Computed values

P4/mmm MnIr(110) on F-43m BeTe(110)
functional: r2SCAN+rVV10 with HSE06 band edges
remark: this method failed a lab check: a barrier's change between two metals on one substrate
electron barrier: 1.37 eV
hole barrier: 1.01 eV

Tm on Cd2SeTe(001)
functional: r2SCAN with HSE06 band edges
remark: this method failed a lab check: a barrier's change between two contacts on one III–V crystal; this method failed a lab check: a barrier's change between two nitrides or other such compounds on Si or Ge; 4f levels left out
electron barrier: -0.33 eV
hole barrier: 1.43 eV

Ni₃B/CdZnTe₂(110)
functional: r2SCAN with HSE06 band edges
remark: this method failed its lab check
electron barrier: 0.39 eV
hole barrier: 1.08 eV

ScB₁₂/AlGaSb₂(001)
functional: r2SCAN with HSE06 band edges
remark: this method failed its lab check
electron barrier: 0.50 eV
hole barrier: 0.35 eV

Ta/ZnSe(110)
functional: r2SCAN with HSE06 band edges
remark: this method failed a lab check: a barrier's change between two contacts on one III–V crystal; this method failed a lab check: a barrier's change between two nitrides or other such compounds on Si or Ge
electron barrier: 0.67 eV
hole barrier: 1.62 eV

interface between Sn(100) and CeO₂(111) (fluorite structure)
functional: r2SCAN+rVV10 with HSE06 band edges
electron barrier: 0.79 eV

rhombohedral Ni₃Se₂(101̄1)/orthorhombic YF₃(010) Schottky contact
functional: r2SCAN+rVV10 with HSE06 band edges
remark: this method failed a lab check: a barrier's change between two metals on one substrate
electron barrier: 3.69 eV
hole barrier: 6.63 eV

Mo(110) on Mg-ended KMgF3(001) (cubic perovskite structure)
functional: r2SCAN+rVV10 with HSE06 band edges
electron barrier: 3.94 eV

rock-salt PaAs(100)/tetragonal InGaP₂(001) [zincblende (100)] Schottky contact
functional: r2SCAN+rVV10 with HSE06 band edges
remark: this method failed a lab check: a barrier's change between two metals on one substrate
electron barrier: 0.76 eV
hole barrier: 1.02 eV

orthorhombic Ag₃Sn(100)/monoclinic ZnSiO₃(100) Schottky contact
functional: r2SCAN+rVV10 with HSE06 band edges
remark: this method failed a lab check: a barrier's change between two metals on one substrate
electron barrier: 2.33 eV
hole barrier: 3.22 eV

RhIn on AlN(000-1)
functional: r2SCAN with HSE06 band edges
remark: this method failed its lab check
electron barrier: 3.69 eV
hole barrier: 1.92 eV

orthorhombic Pd₃S(001)/cubic La₂Hf₂O₇(110) Schottky contact
functional: r2SCAN+rVV10 with HSE06 band edges
remark: this method failed a lab check: a barrier's change between two metals on one substrate
electron barrier: 2.96 eV
hole barrier: 2.95 eV

Ta/Si(110)
functional: r2SCAN with HSE06 band edges
electron barrier: 0.46 eV
hole barrier: 0.66 eV
experiment: Ta on Si: Schottky barrier for electrons 0.59 eV (n-type; contact is a silicide of the listed metal)

NaTl-type LiGa(111)/hexagonal WSe₂(0001) Schottky contact
functional: r2SCAN+rVV10 with HSE06 band edges
remark: this method failed a lab check: a barrier's change between two metals on one substrate
electron barrier: 0.33 eV
hole barrier: 1.09 eV

cubic LaNi₂(100)/monoclinic SrSiO₃(111̄) Schottky contact
functional: r2SCAN+rVV10 with HSE06 band edges
remark: this method failed a lab check: a barrier's change between two metals on one substrate
electron barrier: 1.04 eV
hole barrier: 5.41 eV

orthorhombic HfSi(110)/cubic MnSe(100) Schottky contact
functional: r2SCAN+rVV10 with HSE06 band edges
remark: this method failed a lab check: a barrier's change between two metals on one substrate
electron barrier: 0.99 eV
hole barrier: 1.21 eV

hexagonal NbN(101̄0)/rhombohedral CaCN₂(011̄2) Schottky contact
functional: r2SCAN+rVV10 with HSE06 band edges
remark: this method failed a lab check: a barrier's change between two metals on one substrate
electron barrier: 3.46 eV
hole barrier: 1.39 eV

Fm-3m ZrN(100) on P4/nmm LaCuOS(001)
functional: r2SCAN+rVV10 with HSE06 band edges
remark: this method failed a lab check: a barrier's change between two metals on one substrate
electron barrier: 0.96 eV
hole barrier: 1.89 eV

PdGa/ZnTe(110)
functional: r2SCAN with HSE06 band edges
remark: this method failed its lab check
electron barrier: 1.25 eV
hole barrier: 0.71 eV

Ge_Si substitutional impurity at the NiSi(010)∥Si(001) interface, 1.69×10¹⁴ cm⁻²
functional: r²SCAN
remark: an idealized interface; this method failed its lab check
electron barrier: 0.50 eV
hole barrier: 0.28 eV

cubic NdSe(100)/trigonal CaCd₂P₂(101̄1) Schottky contact
functional: r2SCAN+rVV10 with HSE06 band edges
remark: this method failed a lab check: a barrier's change between two metals on one substrate; 4f levels left out
electron barrier: 0.17 eV
hole barrier: 1.45 eV

Pd on AlGaAs2(110)
functional: r2SCAN with HSE06 band edges
remark: this method failed a lab check: a barrier's change between two contacts on one III–V crystal; this method failed a lab check: a barrier's change between two nitrides or other such compounds on Si or Ge
electron barrier: 1.01 eV
hole barrier: 0.73 eV

monolayer PdS2 on Al(110)
functional: r2SCAN+rVV10 with HSE06 band edges
remark: this method failed a lab check: a barrier's change between two contacts, against spectra
electron barrier: 0.57 eV
hole barrier: 1.667 eV

hexagonal LaGa₂(0001)/cubic C(111) Schottky contact
functional: r2SCAN+rVV10 with HSE06 band edges
remark: this method failed a lab check: a barrier's change between two metals on one substrate
electron barrier: 3.56 eV
hole barrier: 1.75 eV

K/6H-SiC(0001)
functional: r2SCAN with HSE06 band edges
remark: this method failed its lab check
electron barrier: 0.01 eV
hole barrier: 2.89 eV

Fm-3m YH2(110) on Fm-3m RbF(100)
functional: r2SCAN+rVV10 with HSE06 band edges
remark: this method failed a lab check: a barrier's change between two metals on one substrate
electron barrier: 0.26 eV
hole barrier: 7.48 eV

orthorhombic PtSi(100)/cubic Ge(111) Schottky contact
functional: r2SCAN+rVV10 with HSE06 band edges
remark: this method failed a lab check: a barrier's change between two metals on one substrate
electron barrier: 0.81 eV
hole barrier: -0.14 eV

Nb₄N₅/Ga₂AsP(110)
functional: r2SCAN with HSE06 band edges
remark: this method failed its lab check
electron barrier: 1.22 eV
hole barrier: 0.59 eV

a-LaNbO₄/Si gate stack
functional: r2SCAN with hybrid band edges
remark: a learned potential made the glass; this method failed its lab check
electron barrier: 1.068 eV
hole barrier: 3.179 eV

ZrSi on Si(001), with segregated C
functional: r2SCAN with HSE06 band edges
remark: this method failed its lab check
electron barrier: 0.46 eV
hole barrier: 0.65 eV

L10 NbIr(101)/rhombohedral AlF₃(0001) Schottky contact
functional: r2SCAN+rVV10 with HSE06 band edges
remark: this method failed a lab check: a barrier's change between two metals on one substrate
electron barrier: 4.25 eV
hole barrier: 6.50 eV

Pd(001) on CaZrO3(001) (orthorhombic perovskite structure)
functional: r2SCAN+rVV10 with HSE06 band edges
electron barrier: 2.54 eV